formula & case & functional & remark & core-level C 1s binding-energy shift (relative to C bonded to 2 F in gaseous CF2) [eV] & initial-state part of the C 1s shift (relative to C bonded to 2 F in gaseous CF2) [eV] & final-state (screening) part of the C 1s shift (relative to C bonded to 2 F in gaseous CF2) [eV] \\
\hline
dried a-SiO2 with strained, exposed Si atoms and 1.4 free OH groups per nm² & C atom (in CF2; bonded to 2 F, and to O and Si of the surface) of reacted CF2 (inserted into a surface Si-O bond), 0.69 nm⁻² coverage & r2SCAN ΔSCF on r2SCAN+rVV10 geometries & not checked against measurements; one small patch, and a learned potential made the glass; the surface is metastable, as it has a lower form; other products may be lower & -1.71 & 0.77 & -2.48 \\